Hg₂ClI in I4mm by SevenNet-0+D3(BJ) (machine-learned potential) → volume 31.4 Å³/atom
ScBiAl2O6 in P4/mmm by GW (G0W0 from PBEsol) → calculated smallest direct gap 3.836 eV
Hf₃P₂Se₂S in Amm2, at 3 GPa by PBE → density of states within about 0.2 eV of the Fermi level 0.165 states/eV per atom
SnSi3Ge4 in R3m, -2.4% biaxial strain in the (10-10) plane by LDA → strain normal to the (10-10) plane 1.557 %
AlTlSb₂ in P-4m2, applied [100]–[001] shear of +4.5% by PBE0 (remark: doubtful: the k-mesh, or the interpolation on it, may be too coarse) → calculated band gap 0.90 eV
AuAg₃Cl₄ in I4/mmm by PBE → volume 22.3 Å³/atom
InAu₂ in P6₃/mmc by PBE → density of states within about 0.2 eV of the Fermi level 0.247 states/eV per atom
RbTl2Bi in Fm-3m by PBE → volume 35.6 Å³/atom
B₆N₅P in P-6m2, at 2 GPa by r2SCAN+D3(BJ) → lattice constant a 2.640 Å, lattice constant c 19.31 Å, density 2.362 g/cm³, mean distance to the nearest neighbour 1.524 Å, shortest distance from B to its first shell of neighbours 1.524 Å, longest distance from B to its first shell of neighbours 1.524 Å
Ni₇PdSi₈ in Cm by MACE-MPA-0 (machine-learned potential) → bulk modulus 161 GPa
LuAgK₂Cl₆ in Fm-3m, at 2 GPa by PET-OMat-S (machine-learned potential) → volume 27.8 Å³/atom
rock-salt LaTe in Fm-3m by PBEsol → density of states within about 0.2 eV of the Fermi level 0.672 states/eV per atom, mean Fermi velocity 6.604 10⁵ m/s